We ran HSEsol on MnTe (manganese telluride) (#194) and found that its net moment is 2.05 μB per atom.